DFT results

HZO [Pc], Ta<sub>Hf</sub>-F<sub>O</sub> associate, polar orthorhombic phase, Hf and Zr in alternate (001) planes, charge -1, spin 1/2, on the O site with 2 Hf and 2 Zr at a mean 2.19 Å, about C1 symmetry, nucleus: O with 2 Zr at 2.04 to 2.21 Å and 1 Hf at 2.11 Å, 3.56 Å from the atom with the most spin
functional: DD-PBE0 on HSE06 geometries
remark: this charge is never the stable one
isotropic hyperfine interaction with the oxygen-17 nucleus: -9.01 MHz
A<sub>dip</sub>(¹⁷O) (A∥ = A<sub>iso</sub> + 2A_dip): -2.79 MHz
¹⁷O nuclear quadrupole coupling e²Qq/h: 1.32 MHz
net spin within the atom's Voronoi cell: 0.037 electrons

initially clean (010) facet of α-phase MoO<sub>3</sub> with HBr adsorbed to a surface density of 1.5 × 10¹⁴ molecules/cm², 1.29 nm² cell
functional: r2SCAN+rVV10
remark: the slab may be too thin
mean Bader charge of added Br bonded to 1 H: -0.14 e
mean Br-H bond length for added Br bonded to 1 H: 1.427 Å